Pd3Au3Cu2 (Immm), (100) surface, 3.9 Å film
functional: HSE12
electronic density of states near the Fermi level (within about 0.2 eV): 0.242 states/eV per atom

V3Rh7, (100) film, about 13 Å thick ({110} on the underlying cubic axes), with Co for the outermost Rh
functional: PBEsol
remark: doubtful
work function Φ: 4.11 eV

ordered Hf₀.₅Zr₀.₅Si₂ (No. 2)
functional: vdW-DF2
calculated bandgap energy: 0.00 eV

AlCu₃Ti₂ (No. 194)
functional: r2SCAN
atomic volume: 13.9 Å³/atom

Hf5TiC2N4 (P-3m1)
functional: HSEsol
electronic density of states near the Fermi level (within about 0.4 eV): 0.185 states/eV per atom

Sc5CO5 (C2/m), neutral O vacancy (site 3 of 3), 33-atom cell
functional: r2SCAN+D3(BJ)
electronic density of states near the Fermi level (within about 0.4 eV): 0.201 states/eV per atom

FeMnSi (No. 189)
functional: HSE06
calculated bandgap energy: 0.00 eV

AcHO (No. 216), (110) surface, 4.1 Å slab
functional: PBEsol
γ_surf: 0.69 J/m2